Calculated properties

| crystal | case | theory | remark | DOS within ~0.4 eV of E$_F$ [states/eV per atom] |
|---|---|---|---|---|
| fcc Pd | Ni on a lattice site (Ni$_{\mathrm{Pd}}$), 1 out of 27 | DFT (LDA) | doubtful | 1.613 |